[r²SCAN] (V_O + H) near the interface of β-Ga2O3(-201) with overlying amorphous Al2O3, z = 3.1 Å into amorphous Al2O3, with z = 0 at interface 1 (remark: one site in one model; the passivant doesn't stay bonded at the defect; includes a wider rearrangement of the stack; its depth differs with its charge; the same calculation in HSE06 missed its lab check): (+3/+1) charge-state transition level above the valence-band edge of β-Ga2O3 = 2.36 eV
[BEEF-vdW on rev-vdW-DF2 geometries] bare (111)-oriented silver surface, ordered monolayer of the carboxylic acid C12H24O3 (R-COOH → RCOO* + ½ H2, R = 11-hydroxyundecyl), molecular coverage 3.97 nm⁻², 2 per periodic cell (remark: this kind of calculation missed its lab check; such changes were mostly too negative): ΔΦ = -0.30 eV
[HSE] hexagonal La2O3 in P-3m1, Sc substituting for La (Sc_La), charge +1, spin 1/2, about Cs symmetry, nucleus: La with 7 O at 2.30 to 2.74 Å, 2.74 Å from the atom with the most spin: net unpaired spin inside the atomic Voronoi polyhedron = 0.008 electrons, site-projected net spin of s character (PAW sphere) = 0.001 electrons, Np↑ − Np↓ in the atom's PAW sphere = 0.007 electrons, d-orbital spin population in the atom's PAW sphere = -0.002 electrons, f-electron spin density integrated over the atomic PAW sphere = 0.002 electrons
[HSE06//r2SCAN+rVV10] diamond(111), with one H on each top C atom, after replacing 4.6 H per nm² by F, A = 0.88 nm² per surface cell (remark: r2SCAN+rVV10 missed its lab check on level shifts): change in vacuum level on surface modification, aligned to the potential in the slab interior = 1.40 eV
[r2SCAN+rVV10] otherwise H-terminated Ge(001)-(2×1), reaction P(SiH3)3(g) → P(SiH3)2* + SiH3* (dissociative adsorption) at the two atoms of one dimer (bare Ge and bare Ge), lateral cell area of 2.56 nm² (remark: this method missed its lab check on barriers): energy barrier measured from the adsorbed state = 0.53 eV, transition state energy with respect to the isolated reactants = -0.82 eV, energy barrier of the reverse step = 1.26 eV
[r2SCAN+rVV10] β-Si3N4(0001) with 6.0 NH2 and 6.0 NH per nm², band of the symmetric N-H stretch of weakly hydrogen-bonded NH2 bonded to Si (2 modes per cell) at the reacting site after the step N-MoF5* + NH3 → N-MoF4(NH2)* + HF (earlier: MoF6 binds at N-H and loses F as HF; one surface proton had also moved), 1.5 nm² cell (remark: such values missed their lab check in r2SCAN+rVV10; the product may have lower forms; rough for a hydrogen-bonded group): anharmonic wavenumber ν̃_anh (Morse approximation) = 3343 1/cm
[DD-PBE0 on HSE06 geometries] HfSiO4 in I4_1/amd, La substituting for Hf complexed with an O-site vacancy (La_Hf–V_O), charge -2, spin 1/2, about Cs symmetry, nucleus: Hf with 7 O at 2.10 to 2.28 Å, with the most spin: net unpaired spin inside the atomic Voronoi polyhedron = 0.402 electrons
[GGA-PBEsol] otherwise H-covered Si(110), band of the Si-H stretch of SiH bonded to three Si (the lower in wavenumber of 2 such; one mode per cell) at the reacting site after the step H2O(g) → OH* + H* (at two bonded surface atoms (bare Si and bare Si)), 1.3 nm² cell (remark: not checked against measurements; the product may have lower forms): infrared intensity per cell for polarization perpendicular to the surface = 16 km/mol
[HSE06 on r2SCAN geometries] amorphous phase of In-Ga-Zn-O with 5:1:6 cation stoichiometry, Zn atom (bonded to 4 O; to 5 O without the defect; 3.69 Å from the defect) at an O vacancy holding one H (charge +1; as H on metal; the missing O was bonded to 4 Zn; nearest metals Zn at 1.9 Å, Zn at 1.9 Å, Zn at 1.9 Å, Zn at 2.2 Å and Ga at 3.4 Å) (remark: such values missed their lab check; a learned potential made the glass): ⁶⁷Zn C_Q = -15.6 MHz
[rev-vdW-DF2] unmodified RuAl (110) surface, ordered monolayer of the alkyne C10H18 (R-C≡CH → RCC* + ½ H2, R = octyl), molecular coverage 3.99 nm⁻², 1 per periodic cell (remark: this kind of calculation missed its lab check; r2SCAN+rVV10's magnetism here may be an artefact; such changes were mostly too negative): ΔΦ = -0.76 eV
[BEEF-vdW on rescaled rev-vdW-DF2 geometries] O in-diffusion at Si-terminated NbSi2(10-12), most weakly bound atom of a 4.9 atoms/nm² O adlayer (5 per cell), the rest remaining adsorbed, from its most stable subsurface site within 2.15 Å of the surface to its most stable site at a depth of 2.15–4.3 Å (remark: not checked against measurements; not the effective barrier, as the route passes a lower minimum that would trap the atom): ETS − EIS without zero-point energy = 2.36 eV
[optB88-vdW//rev-vdW-DF2] surface reaction H2O_ads → OH_ads + H_ads on Mo(321) with 10.8 × 10¹⁴ cm⁻² of preadsorbed F, lateral cell area: 1.11 nm² (remark: the same calculation in rev-vdW-DF2 missed its lab check on clean surfaces' barriers; the barrier may be too high, as the path starts above the reactants' lowest state; the layer rearranges into a higher form than its reference, and a lower one may exist): activation energy (Ea) relative to the adsorbed reactant state = 0.85 eV, activation barrier for the back reaction starting from separately adsorbed products = 1.61 eV, transition-state energy relative to the gas-phase reactant = 0.36 eV